First-principles data

- CsLiGeF6 (P312), +3% biaxial strain in the (0001) plane, other dimensions held: HISS (remark: without LO-TO splitting) highest phonon wavenumber at q = 0 (without LO–TO splitting) 630 cm⁻¹
- Ta2MoN3 (P-62c): hybrid DFT (HSE06) (remark: without LO-TO splitting) highest phonon wavenumber at q = 0 (without LO–TO splitting) 697 cm⁻¹
- β-gallium(II) sulfide, uniaxial [112̄0] strain of +3%: optB88-vdW (remark: without LO-TO splitting) highest phonon wavenumber at q = 0 (without LO–TO splitting) 350 cm⁻¹ [experiment: unstrained GaS (β, P63/mmc): highest zone-centre phonon 360.6 cm⁻¹ (single crystal, 298 K, A1g, highest Raman-active mode, Raman scattering)]
- tetragonal BaPbO3 (I4/mcm), -1% biaxial strain in the (100) plane: MACE-MPA-0 (machine-learned potential) (remark: without LO-TO splitting) highest phonon wavenumber at q = 0 (without LO–TO splitting) 613 cm⁻¹
- PdWNbZr (Immm, orthorhombic), uniaxial [010] strain of +2%: DFT (PBEsol) (remark: without LO-TO splitting) highest phonon wavenumber at q = 0 (without LO–TO splitting) 244 cm⁻¹
- Sn3Si7 (R3m): DFT (PBEsol) (remark: without LO-TO splitting) highest phonon wavenumber at q = 0 (without LO–TO splitting) 470 cm⁻¹
- RuNb₃ (Fm3̄m, cubic): AM05 (remark: without LO-TO splitting) highest phonon wavenumber at q = 0 (without LO–TO splitting) 240 cm⁻¹
- SnGe2Si2 (Imm2): DFT (PBEsol) (remark: without LO-TO splitting) highest phonon wavenumber at q = 0 (without LO–TO splitting) 442 cm⁻¹
- L21 SnCo₂Mn: HSE12s (remark: doubtful; without LO-TO splitting) highest phonon wavenumber at q = 0 (without LO–TO splitting) 207 cm⁻¹
- LaRa₂SbO₆ (R3̄, rhombohedral), uniaxial [112̄0] strain of +1.5%: DFT (PBEsol) (remark: without LO-TO splitting) highest phonon wavenumber at q = 0 (without LO–TO splitting) 696 cm⁻¹
- Pd₂Nb (Immm, orthorhombic), -2% (100) biaxial strain: hybrid DFT (HSE06) (remark: without LO-TO splitting) highest phonon wavenumber at q = 0 (without LO–TO splitting) 217 cm⁻¹
- GaRhRuSc (F4̄3m, cubic): DFT (LDA) (remark: without LO-TO splitting) highest phonon wavenumber at q = 0 (without LO–TO splitting) 248 cm⁻¹